Simulation summary

Within v2-sregTM, Y substituting for Sr in Ba2SrB2O6 (R-3m) (1 in 4) (remark: doubtful) is found to have a net μ_spin per cell of 0.193 μB and a maximum local spin moment of 0.004 μB.